HSE06 gives tetragonal CsIn3 in No. 119 (uniaxial [001] strain of -1.5%, laterally clamped) an avg. NN distance rNN of 3.168 angstrom, a shortest Cs nearest-neighbour distance of 3.964 angstrom and a maximum first-shell bond length around cesium of 4.640 angstrom.

HSE06+D3 gives triclinic C10H6S2 in No. 2 (in the unit cell of C10H6Se2) an avg. NN distance rNN of 1.221 angstrom and a mean S-site bond distance (CN = 2) of 1.724 angstrom.

r²SCAN predicts that tetragonal CaIrAl4Si2 in No. 123 (under +1.2% shear between [100] and [001]) has an avg. NN distance rNN of 2.546 angstrom, a shortest Ca nearest-neighbour distance of 3.143 angstrom and a maximum first-shell bond length around calcium of 3.497 angstrom.

HSE06+D3 predicts that C2H18CdN2O12S2 in P-1 (+1.6% biaxial strain in the (001) plane, other dimensions held) has an avg. NN distance rNN of 1.177 angstrom, a shortest O nearest-neighbour distance of 0.979 angstrom and a maximum first-shell bond length around oxygen of 1.482 angstrom.

r²SCAN predicts that Ba3Si4 in Immm (on the lattice of Ba3Ge4) has an avg. NN distance rNN of 2.901 angstrom and a mean first-shell distance ⟨R⟩ for the Si site of 2.486 angstrom.

HSE06 gives rhombohedral K2NaYCl6 in No. 148 ((0001) in-plane biaxial strain of +3%, no out-of-plane cell relaxation) an avg. NN distance rNN of 2.793 angstrom, a shortest Na nearest-neighbour distance of 2.919 angstrom and a maximum first-shell bond length around sodium of 2.919 angstrom.

HSE06+D3 predicts that rhombohedral H6SeSBr2 in No. 160 ((0001) in-plane biaxial strain of +1%, no out-of-plane cell relaxation) has an avg. NN distance rNN of 1.610 angstrom, a shortest Br nearest-neighbour distance of 2.232 angstrom and a maximum first-shell bond length around bromine of 2.277 angstrom.

r²SCAN predicts that PdGe in Cmcm (on the lattice of PdSb) has an avg. NN distance rNN of 2.760 angstrom and a mean Ge-site bond distance (CN = 6) of 2.760 angstrom.

PBEsol gives a 2D sheet of ordered SnSe0.75Te0.25 (in the unit cell of Ge4Se3Te) an avg. NN distance rNN of 2.780 angstrom, a z_max − z_min of the atomic positions of 3.660 angstrom and a mean first-shell distance ⟨R⟩ for the Sn site of 2.862 angstrom.

r²SCAN+D3(BJ) predicts that trigonal TaTi2Se4Te2 in No. 156 (in the unit cell of TaMo2Se4Te2) has an avg. NN distance rNN of 2.620 angstrom and a mean Ti-site bond distance (CN = 6) of 2.542 angstrom.

r²SCAN+rVV10 gives monoclinic NiTaF6 in No. 12 (in the unit cell of PdTaF6) an avg. NN distance rNN of 1.949 angstrom and a mean Ni-site bond distance (CN = 4) of 2.116 angstrom.

HSE06 gives tetragonal Li2TlGaSe4 in No. 121 (under +3% shear between [001] and [110]) an avg. NN distance rNN of 2.473 angstrom, a shortest Ga nearest-neighbour distance of 2.414 angstrom and a maximum first-shell bond length around gallium of 2.426 angstrom.